| compound | theory | remark | result |
|---|---|---|---|
| Cu(111)–NaTaO3(001) (orthorhombic perovskite structure) interface | r2SCAN+rVV10 with HSE06 band edges | - | Schottky barrier Φn 0.28 eV |
| I41/amd YSi2(001) on I-42d AgGaTe2(103) | r2SCAN+rVV10 with HSE06 band edges | this method failed a lab check: a barrier's change between two metals on one substrate | Schottky barrier Φn 0.53 eV; Schottky barrier Φp 0.53 eV |